{"compound": "ordered MgTe0.5S0.5", "space_group": "P3m1", "system": "V_Te defect", "method": "DD-RSH-CAM", "remark": "further charges may be stable", "ε(+/2+) − Ev [eV]": 1.34, "Ec − ε(+/2+) [eV]": 1.75, "ε(0/+) − Ev [eV]": 1.38, "Ec − ε(0/+) [eV]": 1.71}
{"compound": "bixbyite indium oxide", "system": "Be_In defect", "method": "HSE06 hybrid DFT", "ε(−/0) − Ev [eV]": 1.14, "Ec − ε(−/0) [eV]": 1.46}